Computed values

Calculations on interstitial H near SiO2 on Si-strained Si0.5Ge0.5(001) (2.1 Å deep in Si0.5Ge0.5 from interface 1, bonded to 2 Si in the +1 charge state and to 1 Si in the -1 state) with HISS (remark: one site in one model; includes a wider rearrangement of the stack; its depth differs with its charge; the same calculation in HSE06 missed its lab check) yield an effective U for charge state 0 of -0.15 eV.

With r2SCAN-D4//ωB97X-D3(BJ), we obtain for the gas-phase dissociative electron attachment e⁻ + Ru(CO)2(CNMe) → Ru(CO)(CNMe)⁻ + CO (CNMe: methyl isocyanide) (remark: not checked against measurements) a thermodynamic threshold (T = 0 K) of 0.89 eV.